Simulation summary

BaGaBO₃F₂ [P6̄2c] by SevenNet-0 (machine-learned potential) -> K0 64 GPa
MgHg3Sn2Se8 [C2] by PET-OMAD-S+D3(BJ) (machine-learned potential) (remark: without LO-TO splitting) -> highest phonon wavenumber at q = 0 (without LO–TO splitting) 303 1/cm
antiperovskite Sc₃TlC by DFT (PBEsol) -> mean atomic volume 18 A^3/atom
InGaSSe [P3m1], +3% biaxial strain in (0001), no Poisson relaxation by GLLB-SC -> calculated energy band gap 0.9 eV
MoReS₃Te [P3m1] by PBE+D3(BJ) -> lattice parameter a 3.288 Å, c-axis lattice parameter 12.21 Å, mass density 7.345 g/cm³, average nearest-neighbor distance 2.451 Å
ErMn₄C₄ [P4₂/nmc] by DFT (PBE) -> mean atomic volume 9 A^3/atom
4H-zinc monosulfide, +1.5% (0001) biaxial strain by HSE06@PBE -> calculated direct gap Eg,dir 3.209 eV [expt.: unstrained ZnS (4H, P63mc): band gap = 3.85 eV]
SbVS₄ [P3m1] by SCAN -> net magnetic moment μ 0.2 μ_B/atom